DFT results

According to r2SCAN+rVV10, the reaction Ru(cymene)(chd) → C16H21Ru* + H* (by C-H scission; Ru(cymene)(chd) = (1,3-cyclohexadiene)(p-cymene)ruthenium) at a full inhibitor layer of butanethiol (bound by BuSH → C4H9S* + ½ H2; 5.7 per nm²), less one molecule per cell, on clean Ru(0001) (supercell area of 1.57 nm²) (remark: an unconfirmed saddle) has a reacting C-H distance at the transition state of 1.60 Å, a reacting H-Ru distance at the transition state of 1.71 Å and a reacting C-Ru distance at the transition state of 2.37 Å. At the r2SCAN+rVV10 level, the reaction HfCp(NMe2)3 → C11H22HfN3* + H* (by C-H scission; HfCp(NMe2)3 = (cyclopentadienyl)tris(dimethylamido)hafnium) at a full inhibitor layer of pyridine (bound by pyridine → C5H4N* + ½ H2; 4.7 per nm²), less one molecule per cell, on clean W(110) (supercell area of 1.48 nm²) (remark: the inhibitors move aside, over an unknown barrier) shows a reacting C-H distance at the transition state of 1.67 Å, a reacting H-W distance at the transition state of 2.26 Å and a reacting C-W distance at the transition state of 3.38 Å.